Calculated properties

## Cr$_{3}$F$_{8}$ (P$\bar{1}$, No. 2)
HSE06 results
largest atomic moment: 3.05 μB
magnetisation: 0.29 T
lead of parallel spins over the best other order: -11 meV per magnetic atom

## zinc aluminum technetium selenide ZnAl₄TcSe₈ (P4̄)
r2SCAN+rVV10 results
volume: 24 Å³ per atom

## SiTaW (Pnma, No. 62)
PBE results
density: 13.92 g/cm³
energy above competing phases: 36 meV/atom
cohesive energy: 7.39 eV/atom
states at Fermi level: 0.62 per eV per atom

## FeH$_{4}$MgO$_{4}$ (P$\bar{3}$m1, No. 164)
r2SCAN+rVV10 results
volume: 8 Å³ per atom

## Ba$_{3}$F$_{10}$Sr$_{2}$ (R$\bar{3}$m, No. 166)
PBEsol results
volume: 18 Å³ per atom

## trisodium antimonate (P2/c, No. 13), ISPIN = 1
PBE results
formation energy: -1.6 eV per atom
measured: Na3SbO4 (phase not stated): formation enthalpy = -1.91 eV/atom (298 K)

## MgMnO$_{3}$ (R3c, No. 161), transition: Curie
r2SCAN+U fit to orders results
Curie-Weiss temperature by the fit to orders: 137 K
magnon bandwidth by the fit to orders: 44 meV
spin-wave stiffness by the fit to orders: 61 meV Å²
measured: MgMnO3 (ilmenite, R-3): Curie-Weiss temperature = -36 K (dc susceptibility)

## I$_{6}$LiU (C2, No. 5)
r2SCAN+rVV10 results
magnetic moment: 0.0 μB per atom

## PoOS (P4/nmm)
HSE06 results
computed least direct gap: 1.71 eV

## Al$_{2}$PbTe$_{4}$ (I$\bar{4}$, No. 82)
r2SCAN+rVV10 results
formation energy: -0.5 eV per atom

## Ta4NbC3Sb (P-3m1)
r2SCAN+rVV10 results
density: 12.25 g/cm³
energy above competing phases: 45 meV/atom
cohesive energy: 7.96 eV/atom
states at Fermi level: 0.36 per eV per atom

## rubidium hexafluorohafnate(IV) (P$\bar{3}$m1, No. 164)
PBE0 results
magnetic moment: 0.0 μB per atom

## NiRhSi$_{2}$Sr (I$\bar{4}$m2, No. 119)
r2SCAN results
volume: 17 Å³ per atom

## Li2CdSi (P2/m)
r2SCAN results
magnetic moment: 0.0 μB per atom

## Ag$_{2}$FeO$_{4}$ (Fddd, No. 70)
PBE results
volume: 14 Å³ per atom

## AgCoCs$_{2}$I$_{6}$ (Fm$\bar{3}$m, No. 225)
r2SCAN results
formation energy: -0.8 eV per atom

## KLaGeS4 (P21)
r2SCAN+rVV10 results
magnetic moment: 0.0 μB per atom

## B$_{3}$Ru$_{7}$ (P6$_{3}$mc, No. 186)
r2SCAN results
bulk modulus: 313 GPa

## MgCdS2 (I-42d)
HSEsol results
magnetic moment: 0.0 μB per atom

## Al$_{3}$C$_{3}$Sc (P6$_{3}$/mmc, No. 194)
PBE results
bulk modulus: 166 GPa

## Li2MnBi2 (Ibam)
r2SCAN results
formation energy: -0.2 eV per atom

## LuYTaVO8 (P2)
r2SCAN results
magnetic moment: 0.0 μB per atom

## B$_{2}$C$_{2}$La (P4/mbm, No. 127)
r2SCAN results
formation energy: -0.5 eV per atom

## Cl$_{4}$NiPd (P2$_{1}$/m, No. 11)
r2SCAN+U+rVV10 results
formation energy: -0.8 eV per atom

## AgCuO$_{6}$Ru$_{2}$ (Immm, No. 71)
r2SCAN results
computed band gap: 0.0 eV

## W4CoNiB4 (Pmmm)
r2SCAN results
magnetic moment: 0.0 μB per atom

## Ag$_{3}$HgRbS$_{2}$ (P$\bar{3}$m1, No. 164)
r2SCAN results
formation energy: -0.4 eV per atom

## CuF$_{6}$Mn$_{2}$ (Pca2$_{1}$, No. 29)
r2SCAN+U results
magnetic moment: 1.0 μB per atom

## Rb$_{2}$S$_{5}$Tl$_{8}$ (C2, No. 5)
r2SCAN+rVV10 results
density: 7.26 g/cm³
energy above competing phases: 40 meV/atom
cohesive energy: 2.96 eV/atom

## AsLi$_{2}$Ni (P4/nmm, No. 129)
r2SCAN results
density: 4.89 g/cm³
energy above competing phases: 145 meV/atom
cohesive energy: 3.15 eV/atom
states at Fermi level: 0.43 per eV per atom

## CsS$_{2}$Sc (P6$_{3}$/mmc, No. 194)
r2SCAN+rVV10 results
density: 3.95 g/cm³
energy above competing phases: -33 meV/atom
cohesive energy: 4.80 eV/atom

## KFe2(PO4)2 (R-3)
r2SCAN results
volume: 13 Å³ per atom